We ran PBEsol on monoclinic Zn5S3Te2 in C2, #5 and found that its formation energy is -0.62 eV atom⁻¹. We ran r2SCAN on In3P2As in Imm2 and found that its formation energy is -0.38 eV atom⁻¹. When a nanosheet of monoclinic W2MoReS8 in Pm, #6 (1L) is calculated with PBE+D3(BJ), the formation energy is -0.72 eV atom⁻¹. We ran PET-MAD-S 1.6 (machine-learned potential) on monoclinic NaLaZnCd3P4 in Pm, #6 and found that its formation energy is -0.65 eV atom⁻¹. When Au2AgSn in Cmcm is calculated with PBEsol, the formation energy is -0.10 eV atom⁻¹. We ran PET-OMat-S (machine-learned potential) on trigonal Cs2PtC2 in P-3m1, #164 and found that its formation energy is -0.15 eV atom⁻¹. We ran PET-MAD-S 1.6 (machine-learned potential) on Li2LuBiS4 in C2/m and found that its formation energy is -1.49 eV atom⁻¹. We ran PBE on monoclinic GaAl3B2As4P2 in Cm, #8 and found that its formation energy is -0.21 eV atom⁻¹. When hexagonal BiPd in P6_3/mmc, #194 is calculated with PET-MAD-S 1.6 (machine-learned potential), the formation energy is -0.30 eV atom⁻¹. When InAlPAs in R3m is calculated with LDA, the formation energy is -0.34 eV atom⁻¹. When a nanosheet of tetragonal FeS in P4/nmm, #129 (1L) is calculated with PET-OMat-S (machine-learned potential) (remark: doubtful: it includes the strain energy of another functional's geometry), the formation energy is -0.52 eV atom⁻¹. We ran PBE on YGa2AlN4 in Pm (remark: doubtful: it includes the strain energy of another functional's geometry) and found that its formation energy is -0.96 eV atom⁻¹. When rammelsbergite (NiAs2) in Pnnm is calculated with r2SCAN, the formation energy is -0.29 eV atom⁻¹. We ran LDA on orthorhombic MoReS4 in Pmma, #51 (remark: doubtful: it includes the strain energy of another functional's geometry) and found that its formation energy is -0.79 eV atom⁻¹. We ran r2SCAN on monoclinic Ge2BiSb3Te4Se4 in Cm, #8 (remark: doubtful: it includes the strain energy of another functional's geometry) and found that its formation energy is -0.08 eV atom⁻¹. When orthorhombic MoReS2Te2 in Imm2, #44 is calculated with rev-vdW-DF2 (remark: doubtful: it includes the strain energy of another functional's geometry), the formation energy is -0.56 eV atom⁻¹.